First-principles data

compound  space group  system  functional  remark  result
RhAl  Pm-3m  N migration by the interstitial mechanism, under 1 bar of N2, as if the solution stayed dilute and no compound formed  r²SCAN + harmonic transition-state theory  not checked against measurements  log10 of the permeability in atoms/(m s) (100 °C) -24.3; log10 of the permeability in atoms/(m s) (400 °C) -5.4; log10 of the permeability in atoms/(m s) (800 °C) 3.4
interstitial O in amorphous In-Ga-Zn-O with an In:Ga:Zn atomic ratio of 5:1:6  -  charge 0, as a peroxide ion, with O bonded to Ga at 1.88 Å, Zn at 1.98 Å, and O bonded to Zn at 1.98 Å, Zn at 2.01 Å  r2SCAN meta-GGA  a learned potential made the glass  O-O bond length 1.501 Å; highest harmonic wavenumber of the defect's atoms, with the host held 845 cm-1; mean Bader charge of that O -0.71 e